Simulation summary

Compound, Symmetry, Theory, E_f [eV/atom]
trigonal ordered Mg0.5Zn0.5Te, P3m1, PET-MAD-S 1.6 (machine-learned potential), -0.8
InGaAl2SeS5, Pm, DFT (PBEsol), -0.8